DFT results

## La5B2N4O2 [P-1, no. 2], Vac_B (q = 0) center, cell size N_atoms = 26
r²SCAN results
density of states N(E) averaged over approximately E_F ± 0.4 eV: 0.192 states/eV per atom

## BaIr2 [P4332, no. 212], O_i (q = 0) center, cell size N_atoms = 24
PBEsol results
density of states N(E) averaged over approximately E_F ± 0.4 eV: 0.580 states/eV per atom

## Rh5In7 [I4mm, no. 107], Vac_Rh (q = 0) center (10-fold site), cell size N_atoms = 36
HSE12 results
density of states N(E) averaged over approximately E_F ± 0.4 eV: 0.387 states/eV per atom

## rock-salt CrN [Fm-3m, no. 225], Ru_Cr center, 1/16 substitution
PBEsol results
remark: not the ground state
density of states N(E) averaged over approximately E_F ± 0.4 eV: 0.991 states/eV per atom
spin polarisation of the electronic states near the Fermi level: 48.47 %
net magnetic moment of the simulation cell (spin only): 29.43 Bohr magnetons
largest atomic spin magnetic moment: 1.799 Bohr magnetons

## Ti2TaWAl8 [Pm, no. 6]
r²SCAN results
density of states N(E) averaged over approximately E_F ± 0.4 eV: 0.483 states/eV per atom

## ZrTaIr2 [P4/mmm, no. 123], Au_Ir center, 1/16 substitution
r²SCAN+rVV10 results
density of states N(E) averaged over approximately E_F ± 0.4 eV: 0.688 states/eV per atom

## Ti7MoCN3 [Cm, no. 8], Vac_Ti (q = 0) center (site 6 of 7), cell size N_atoms = 36
LDA results
density of states N(E) averaged over approximately E_F ± 0.4 eV: 0.619 states/eV per atom

## InGa4P2Sb3 [R3m], neutral P interstitial, 30-atom cell
HISS results
density of states N(E) averaged over approximately E_F ± 0.4 eV: 0.095 states/eV per atom

## CaRu2Ga3 [Cmcm, no. 63], Co_Ru center, 1/8 substitution
r²SCAN results
density of states N(E) averaged over approximately E_F ± 0.4 eV: 0.557 states/eV per atom

## Te3As4 [R-3m, no. 166], Vac_Te (q = 0) center (6-fold site), cell size N_atoms = 49
HSEsol results
density of states N(E) averaged over approximately E_F ± 0.4 eV: 0.321 states/eV per atom

## Nb3Au2 [I4/mmm, no. 139], Si_Nb center (next to 5 Au and 9 Nb), x_Si = 16.7%
vdW-DF-cx results
density of states N(E) averaged over approximately E_F ± 0.4 eV: 0.738 states/eV per atom

## YNbSe4 [C2/c, no. 15]
AM05 results
density of states N(E) averaged over approximately E_F ± 0.4 eV: 0.142 states/eV per atom